MgPtZn in Pm
functional: vdW-DF2
volume: 17.1 Å³ per atom